First-principles data

At the rev-vdW-DF2 level, an atomically thin sheet of C (two stacked monolayers, same orientation, carbon over hollow sites) shows a workfunction of 4.5 eV.
At the PBE+D3(BJ) level, an atomically thin sheet of TaSTe (2L, θ = 180°, S atop Te) (remark: doubtful) shows a workfunction of 4.1 eV.
According to LDA, a sheet of NbSSe (two layers, parallel, Se over Nb) (remark: doubtful) has a workfunction of 6.1 eV.
At the PBE level, a sheet of TiS2 (two layers, turned 180°, S over S) shows a workfunction of 5.8 eV.
According to rev-vdW-DF2, an atomically thin sheet of GeSb2Te4 (2L, θ = 180°, Te atop Sb) (remark: doubtful) has a workfunction of 4.4 eV.
At the LDA level, an atomically thin sheet of GeSb2STe3 (parallel bilayer, Te-on-Sb stacking) (remark: doubtful: the k-mesh, or the interpolation on it, may be too coarse) shows a workfunction of 4.4 eV.
At the rVV10 level, an atomically thin sheet of GeGaSbTe4 (2L, θ = 180°, Te atop Sb) (remark: doubtful) shows a workfunction of 5.0 eV.
At the PBE+D3(BJ) level, an atomically thin sheet of NbS2 (parallel bilayer, S-on-Nb stacking) shows a workfunction of 6.1 eV.
At the PBE+D3(BJ) level, a sheet of Ta2SiS2 shows a workfunction of 5.1 eV.
At the rev-vdW-DF2 level, an atomically thin sheet of HgGeSe2 (bilayer, one layer rotated by 180°, Se at the hollow site) (remark: doubtful) shows a workfunction of 5.8 eV.
At the MS2 level, a sheet of HfSTe (two layers, turned 180°, Te over Te) (remark: doubtful) shows a workfunction of 4.9 eV.
At the optB88-vdW level, an atomically thin sheet of AlInO3 (2L, θ = 180°, O atop Al) (remark: doubtful) shows a workfunction of 8.2 eV.